DFT results

amorphous InGaZnO4, Ga atom (neighbours O at 1.75, 1.76 and 1.79 Å; nearest metal Ga at 3.04 Å; 2.08 Å from the defect) at an O vacancy (charge +2; the missing O was bonded to 2 Ga and 1 Zn; nearest metals Zn at 1.9 Å, Ga at 2.1 Å, Ga at 2.7 Å, In at 3.6 Å and Ga at 3.8 Å)
functional: DFT (r2SCAN)
remark: not checked against measurements; a learned potential made the glass; includes a lasting rearrangement of the glass; without the cell's charged background, about 0.2 eV higher per unit of positive charge; with the core hole its sign may differ
initial-state contribution to the Ga 1s binding energy shift from the average over Ga atoms in the defect-free film: 0.81 eV
initial-state contribution to the Ga 1s binding energy shift, referenced to the same atom with no defect present: 0.71 eV